DFT results

Crystal & Functional & Remark & Valence offset (film less substrate) [eV] & Conduction offset (film less substrate) [eV] \\
\hline
P4/nmm tin monoxide (001)/I4/mmm lithium cyanamide (101) heterojunction & r2SCAN+rVV10 with HSE06 band edges & - & 0.920 & -3.76 \\
R-3c aluminum fluoride (01-12)/P4$_2$/mnm tin dioxide (100) heterojunction, coincidence cell 2 & r2SCAN+rVV10 with HSE06 band edges & - & -2.26 & 5.63 \\
R-3m calcium cyanamide (01-12)/Fm-3m lead sulfide (110) heterojunction & r2SCAN+rVV10 with HSE06 band edges & - & -1.30 & 3.11 \\
Aea2 Si2CN4(100) on R3m GeTe(11-20) & r2SCAN+rVV10 with HSE06 band edges & - & -2.12 & 2.94 \\
R-3m Ca$_2$AsI(10-11)/F-43m gallium arsenide (110) heterojunction & r2SCAN+rVV10 with HSE06 band edges & - & 0.445 & 1.24 \\
I-42m Ag2BaGeS4(100) on R-3m RbTmS2(0001) & r2SCAN+rVV10 with HSE06 band edges & 4f levels left out & -1.31 & -2.86 \\
Pnma YCuS$_2$(001)/P6$_3$/m silicon nitride (0001) heterojunction & r2SCAN+rVV10 with HSE06 band edges & - & -0.814 & -3.95 \\
F-43m zinc telluride (110)/F-43m silicon carbide (110) heterojunction & r2SCAN+rVV10 with HSE06 band edges & - & 0.976 & 0.787 \\